DFT results

[PBE] NiCuO2 (#47): mean atomic volume = 9.4 Å³ per atom